Crystal & Symmetry & System & Theory & Result \\
\hline
trigonal Hf$_{3}$S$_{2}$SeTe$_{3}$ & No. 157 & two-dimensional structure, layer number N = 1 & TM & ionisation energy 4.71 eV \\
tetragonal AgCu$_{3}$Zn$_{4}$ & No. 123 & neutral silver on the copper site (Ag$_{Cu}$) (site 2 of 3), calculated in a cell of 32 atoms & r²SCAN+SOC & density of states within about 0.4 eV of the Fermi energy 0.238 states/eV per atom \\